We ran TASK on r2SCAN geometries on AlSb (space group F-43m) doped with 5.4×10²⁰ cm⁻³ C occupying 3.12% of the Sb sublattice (non-SOC calculation, ordered array of charge-neutral dopants, undoped r2SCAN+rVV10 cell parameters) (remark: the same calculation in HSE06 missed its lab check) and found that its optical m* for p-type carriers is 0.418 m_e and its unscreened Drude plasma energy is 1.33 eV.
When InAlP₂ (P-4m2) at a substitutional Mg doping level of 1.4×10²¹/cm³ (12.5% of Al positions) (ordered alloy, periodically repeated neutral dopants, lattice constants fixed at the undoped r2SCAN values, no SOC) is calculated with HSE06 on r2SCAN geometries (remark: this method missed its lab check), the optical m* for p-type carriers is 0.687 m_e and the unscreened Drude plasma energy is 1.65 eV.
When 2H-MoTe2 (P63/mmc) with Sb on 2.08% of the Te sites (5.4×10²⁰ cm⁻³) (bulk layered crystal, periodic array of neutral dopants, at the undoped r2SCAN+rVV10 lattice, no spin-orbit coupling) is calculated with TASK on r2SCAN+rVV10 geometries (remark: the same calculation in HSE06 missed its lab check; the mass is rough, as the band is strongly mixed; the sampled k-points may miss some valleys), the optical m* for p-type carriers is 1.09 m_e and the unscreened Drude plasma energy is 0.827 eV.
When SiGe (space group F-43m) doped with 3.7×10²⁰ cm⁻³ V occupying 1.56% of the Ge sublattice (ordered alloy, periodically repeated neutral dopants, lattice constants fixed at the undoped r2SCAN values, no SOC) is calculated with TASK on r2SCAN geometries (remark: the same calculation in HSE06 missed its lab check), the optical m* for p-type carriers is 0.363 m_e and the unscreened Drude plasma energy is 1.18 eV.